First-principles data

CrW₂V (#225) / r2SCAN / ΔE_f: 0.02 eV/atom
Ag₂Ba₃P₄ (#12) / r²SCAN+rVV10 / ΔE_f: -0.85 eV/atom